Calculated properties

At the PBE0 level, indium(I) bromide (#63) shows a high-frequency dielectric constant of 5.98. Experimentally, it has an electronic permittivity of 6.5.

At the revPBE level, orthorhombic LaInO3 (Pnma) shows an E$_f$ of -2.33 eV atom⁻¹.